{"compound": "Na2TiN2", "space_group": "P-3m1", "method": "mTASK", "density of states within about 0.2 eV of the Fermi level [states/eV per atom]": 0.263}